| Crystal | Case | Functional | Remark | Average length of the stretching bonds [Å] |
|---|---|---|---|---|
| α-cristobalite SiO2(101) with a single-silanol density of 4.9 nm⁻² | band of the antisymmetric Ru-C stretch of C bonded to O and Ru (one mode per cell) at the reacting site after the step O-Ru(C5H5)(CO)2* + H2O → O-Ru(OH)(CO)2* + CpH (earlier: RuCpEt(CO)2 binds at O-H and loses Et as C2H6), 1.6 nm² supercell | DFT-PBEsol | the product may have lower forms | 1.819 |